Calculated properties

compound & symmetry & system & theory & remark & result \\
\hline
beta-trisilicon tetranitride & P6$_{3}$/m, #176 & technetium dopant on a silicon site, in its lowest form at each charge & DD-r2SCAN & the supercell may bias an open shell's anisotropy; not checked against measurements & lowest principal value of the force dipole tensor at defect charge q = 0 (positive when it dilates the crystal) 6.3 eV; middle principal value of the elastic dipole tensor P$_{ij}$ at q = 0 (positive = expands the crystal) 14.5 eV; largest principal value of the elastic dipole tensor in charge state 0 (positive for lattice expansion) 17.9 eV \\
diamond cubic elemental silicon & Fd-3m, #227 & zinc at a substitutional site next to nitrogen at a substitutional site, in its lowest form at each charge & HSE06 & - & lowest principal value of the force dipole tensor at defect charge q = 0 (positive when it dilates the crystal) -19.7 eV; middle principal value of the elastic dipole tensor P$_{ij}$ at q = 0 (positive = expands the crystal) -12.8 eV; largest principal value of the elastic dipole tensor in charge state 0 (positive for lattice expansion) -8.1 eV \\
cubic diamond (carbon) & - & zinc at a substitutional site, in its lowest form at each charge & HSE06 & the spin is unsure & lowest principal value of the force dipole tensor at defect charge q = 0 (positive when it dilates the crystal) 25.0 eV; middle principal value of the elastic dipole tensor P$_{ij}$ at q = 0 (positive = expands the crystal) 25.3 eV; largest principal value of the elastic dipole tensor in charge state 0 (positive for lattice expansion) 37.5 eV \\
corundum (aluminium oxide) & - & hydrogen at an interstitial site next to a magnesium dopant on an aluminum site, in its lowest form at each charge & r2SCAN & the pair may not be bound; not checked against measurements & lowest eigenvalue of the elastic dipole tensor in charge state -2, with the Fermi level at the VBM (positive for lattice expansion) -3.5 eV; intermediate principal double-force moment of the defect (elastic dipole, positive = expansive), charge -2, Fermi level at the top of the valence band 26.1 eV; P$_{max}$(q = -2, E$_{F}$ = E$_{VBM}$), largest eigenvalue of the elastic dipole tensor (positive = expansion) 29.9 eV \\
argutite (germanium oxide) & - & magnesium at an interstitial site, in the lowest form on its migration path & r2SCAN & not checked against measurements & lowest eigenvalue of the elastic dipole tensor in charge state +2, with the Fermi level at the VBM (positive for lattice expansion) 7.3 eV; intermediate principal double-force moment of the defect (elastic dipole, positive = expansive), charge +2, Fermi level at the top of the valence band 19.7 eV; P$_{max}$(q = +2, E$_{F}$ = E$_{VBM}$), largest eigenvalue of the elastic dipole tensor (positive = expansion) 32.1 eV \\
diamond-cubic germanium & - & hydrogen at an interstitial site, in its lowest form at each charge & DD-r2SCAN & - & lowest eigenvalue of the elastic dipole tensor in charge state +1, with the Fermi level at the VBM (positive for lattice expansion) 4.4 eV; intermediate principal double-force moment of the defect (elastic dipole, positive = expansive), charge +1, Fermi level at the top of the valence band 4.4 eV; P$_{max}$(q = +1, E$_{F}$ = E$_{VBM}$), largest eigenvalue of the elastic dipole tensor (positive = expansion) 8.6 eV \\
beta-Ga2O3 & C2/m & Mg on Ga's site next to a vacancy of O, in its lowest form at each charge & r2SCAN & not checked against measurements & lowest eigenvalue of the elastic dipole tensor in charge state -1, with the Fermi level at the VBM (positive for lattice expansion) -6.9 eV; intermediate principal double-force moment of the defect (elastic dipole, positive = expansive), charge -1, Fermi level at the top of the valence band 1.2 eV; P$_{max}$(q = -1, E$_{F}$ = E$_{VBM}$), largest eigenvalue of the elastic dipole tensor (positive = expansion) 2.9 eV \\
4H-carborundum & P6$_{3}$mc, #186 & silicon vacancy defect next to a nitrogen dopant on a carbon site, in its lowest form at each charge & DD-r2SCAN & not checked against measurements & lowest eigenvalue of the elastic dipole tensor in charge state -2, with the Fermi level at the VBM (positive for lattice expansion) -4.6 eV; intermediate principal double-force moment of the defect (elastic dipole, positive = expansive), charge -2, Fermi level at the top of the valence band 2.7 eV; P$_{max}$(q = -2, E$_{F}$ = E$_{VBM}$), largest eigenvalue of the elastic dipole tensor (positive = expansion) 6.8 eV \\
hexagonal La2O3 & P-3m1 & Sb on La's site, in its lowest form at each charge & DD-r2SCAN & not checked against measurements & lowest eigenvalue of the elastic dipole tensor in charge state -2, with the Fermi level at the VBM (positive for lattice expansion) 8.9 eV; intermediate principal double-force moment of the defect (elastic dipole, positive = expansive), charge -2, Fermi level at the top of the valence band 17.2 eV; P$_{max}$(q = -2, E$_{F}$ = E$_{VBM}$), largest eigenvalue of the elastic dipole tensor (positive = expansion) 22.7 eV \\
wurtzite AlN & P63mc & Ag on Al's site, in its lowest form at each charge & r2SCAN & not checked against measurements & lowest principal value of the force dipole tensor at defect charge q = 0 (positive when it dilates the crystal) 9.2 eV; middle principal value of the elastic dipole tensor P$_{ij}$ at q = 0 (positive = expands the crystal) 9.9 eV; largest principal value of the elastic dipole tensor in charge state 0 (positive for lattice expansion) 15.7 eV \\
polar orthorhombic hafnium dioxide & Pca2$_{1}$, #29 & oxygen vacancy defect next to a titanium dopant on a hafnium site, in its lowest form at each charge & HSE06 & the supercell may bias an open shell's anisotropy; not checked against measurements & lowest eigenvalue of the elastic dipole tensor in charge state -1, with the Fermi level at the VBM (positive for lattice expansion) -5.4 eV; intermediate principal double-force moment of the defect (elastic dipole, positive = expansive), charge -1, Fermi level at the top of the valence band -4.3 eV; P$_{max}$(q = -1, E$_{F}$ = E$_{VBM}$), largest eigenvalue of the elastic dipole tensor (positive = expansion) 0.1 eV \\
c-boron nitride & - & hydrogen at an interstitial site next to a carbon dopant on a boron site, in its lowest form at each charge & DD-r2SCAN & not checked against measurements & lowest principal value of the force dipole tensor at defect charge q = 0 (positive when it dilates the crystal) -1.0 eV; middle principal value of the elastic dipole tensor P$_{ij}$ at q = 0 (positive = expands the crystal) -1.0 eV; largest principal value of the elastic dipole tensor in charge state 0 (positive for lattice expansion) 38.9 eV \\
InGaZnO4 & P2/m & Al on Ga's site next to interstitial F, with its cations ordered, in its lowest form at each charge & HSE06 & the supercell may bias an open shell's anisotropy; not checked against measurements & lowest principal value of the force dipole tensor at defect charge q = 0 (positive when it dilates the crystal) 3.1 eV; middle principal value of the elastic dipole tensor P$_{ij}$ at q = 0 (positive = expands the crystal) 10.9 eV; largest principal value of the elastic dipole tensor in charge state 0 (positive for lattice expansion) 12.9 eV \\
alpha-quartz silicon(IV) oxide & P3$_{2}$21, #154 & bismuth dopant on a silicon site, in its lowest form at each charge & r2SCAN & the supercell may bias an open shell's anisotropy; not checked against measurements & lowest principal value of the force dipole tensor at defect charge q = 0 (positive when it dilates the crystal) -0.6 eV; middle principal value of the elastic dipole tensor P$_{ij}$ at q = 0 (positive = expands the crystal) 7.3 eV; largest principal value of the elastic dipole tensor in charge state 0 (positive for lattice expansion) 9.0 eV \\
bixbyite In2O3 & Ia-3 & Re on In's site, in its lowest form at each charge & DD-r2SCAN & the supercell may bias an open shell's anisotropy; not checked against measurements & lowest eigenvalue of the elastic dipole tensor in charge state +3, with the Fermi level at the VBM (positive for lattice expansion) 0.1 eV; intermediate principal double-force moment of the defect (elastic dipole, positive = expansive), charge +3, Fermi level at the top of the valence band 1.8 eV; P$_{max}$(q = +3, E$_{F}$ = E$_{VBM}$), largest eigenvalue of the elastic dipole tensor (positive = expansion) 2.6 eV \\
ordered Hf$_{0.5}$Zr$_{0.5}$O$_{2}$ & Pc, #7 & rhodium dopant on a hafnium site, an ordered alloy, in its lowest form at each charge & r2SCAN & the supercell may bias an open shell's anisotropy; not checked against measurements & lowest principal value of the force dipole tensor at defect charge q = 0 (positive when it dilates the crystal) -4.6 eV; middle principal value of the elastic dipole tensor P$_{ij}$ at q = 0 (positive = expands the crystal) -1.4 eV; largest principal value of the elastic dipole tensor in charge state 0 (positive for lattice expansion) 4.5 eV \\